Calculated properties

formula & system & functional & remark & difference in gas-referenced transition-state energy between the covered and clean surfaces (covered − clean) [eV] \\
\hline
the reaction HBr* → Br* + H* on Mo(110) precovered with 6.2 Br per nm² & 1.12 nm² cell & r2SCAN+rVV10//rev-vdW-DF2 & the same calculation in rev-vdW-DF2 missed its lab check on clean surfaces' barriers; the saddle is mainly another motion than the bond's breaking; the clean surface's value is doubtful & 0.05 \\